Calculations on Ir (Fm-3m, No. 225) with DFT (PBEsol) (remark: not checked against measurements) yield an iridium vacancy-interstitial pair formation energy, defects far apart of 10.93 eV.